Computed values

A neutral Ca interstitial in Ba5Ca in P4/mmm (24-atom cell) was studied in GGA-PBEsol, where its mean density of states in a window of roughly ±0.4 eV centred on E_F equals 1.478 states/eV per atom.